Computed values

compound, case, method, remark, distance from the attacked P to the leaving O [Å], distance from the attacked P to the molecule's F [Å], distance from the molecule's F to the transferred H [Å], distance from the leaving O to the transferred H [Å]
BPSG oxide with atomic ratios B/Si = 3/14 and P/Si = 2/14 (simulation cell Si₂₈B₆P₄O₇₅), "reaction P-O + HF → P-F + H-O of one molecule with one P-O bond, at one 1.56 Å bond picked as typical, with the attacked P bonded to 4 O, and the leaving O to 1 P and 1 Si at an angle of 134° to the bond, in the product", r²SCAN+rVV10, the glass is a bond-switching model, 2.59, 1.54, 2.66, 0.98